[HSE06] La₂ZnO₄ (Pnma): heat of formation = -2.93 eV atom⁻¹
[r2SCAN+rVV10] Mg₈Cd₁₆Zn₇CrSe₃₂ (C2): heat of formation = -0.91 eV atom⁻¹
[r2SCAN+rVV10] La₄CoCu₃ (Pm): heat of formation = -0.08 eV atom⁻¹
[PBEsol] perovskite SrIrO₃: heat of formation = -1.68 eV atom⁻¹
[PBE0] NiSi₁₆N₃₁ (R3): heat of formation = -0.43 eV atom⁻¹
[HSE06+D3] Ag₂HgSiSe₃S (Cm): heat of formation = -0.34 eV atom⁻¹
[r2SCAN+U] BaNpO₄ (Pbcm): heat of formation = -3.23 eV atom⁻¹
[r2SCAN] Ti₃TaC₂ (R3̄m): heat of formation = -0.69 eV atom⁻¹
[r2SCAN] CoCu₃ (R3̄m): heat of formation = 0.07 eV atom⁻¹
[r2SCAN+rVV10] InGeTe2 (R-3m): heat of formation = -0.19 eV atom⁻¹
[r2SCAN+rVV10] In₄Se₃ (tetraindium triselenide) (Pnnm): heat of formation = -0.55 eV atom⁻¹
[r2SCAN+rVV10] LiRh2Zn3 (Cmmm): heat of formation = -0.44 eV atom⁻¹
[r2SCAN] La8Ir24AuAl15 (Cmm2): heat of formation = -0.87 eV atom⁻¹
[HSE06] In₄AlAs₃Se₃ (Pmm2): heat of formation = -0.52 eV atom⁻¹
[r2SCAN] Ba₆ThO₈ (Fm3̄m): heat of formation = -3.02 eV atom⁻¹
[r2SCAN] Sc₅AsS₄ (C2/m): heat of formation = -2.01 eV atom⁻¹
[r2SCAN] CuIn₅Se₄S₄ (F4̄3m): heat of formation = -0.68 eV atom⁻¹
[HSE06] LuYO₂(O₂) (Cm): heat of formation = -3.04 eV atom⁻¹
[r2SCAN+rVV10] tetragonal lanthanum dicarbide (I4/mmm): heat of formation = -0.33 eV atom⁻¹ [lab value: formation enthalpy = -17 kcal/mol, or -0.246 eV/atom (298 K)]
[rev-vdW-DF2] ZrNb₂Te₆ (C2/m): heat of formation = -0.57 eV atom⁻¹
[r2SCAN] Ra2HoBiO6 (Fm-3m): heat of formation = -2.64 eV atom⁻¹
[r2SCAN+rVV10] Ga₄SnSb₂Te (I4̄2m): heat of formation = -0.19 eV atom⁻¹
[r2SCAN] BaSiO₃ (barium metasilicate) (C2/c): heat of formation = -3.24 eV atom⁻¹ [lab value: BaSiO3 (P212121): formation enthalpy = -1623.6 kJ/mol (298 K)]
[HSE06] tetragonal calcium titanate (I4/mcm): heat of formation = -3.26 eV atom⁻¹ [lab value: CaTiO3 (perovskite, Pnma): formation enthalpy = -1660.8 kJ/mol, or -3.4426 eV/atom (298 K)]
[HSE06] Cr₂SnTeO₈ (Cmmm): heat of formation = -1.71 eV atom⁻¹
[r2SCAN+rVV10] PbTm₂Se₄ (I4̄2d): heat of formation = -1.64 eV atom⁻¹
[r2SCAN] SrInGeH (P3m1): heat of formation = -0.50 eV atom⁻¹
[r2SCAN+rVV10] TiAuAl (P6₃/mmc): heat of formation = -0.55 eV atom⁻¹
[r2SCAN+rVV10] Pb4Zr3TeO13 (R3m): heat of formation = -2.38 eV atom⁻¹
[r2SCAN] Tm₄ZrN₅ (I4/m): heat of formation = -2.12 eV atom⁻¹
[r2SCAN+rVV10] HfTi₄N₄ (Cm): heat of formation = -1.83 eV atom⁻¹
[r2SCAN+rVV10] Ag₂HgGeTeSe₃ (Cm): heat of formation = -0.18 eV atom⁻¹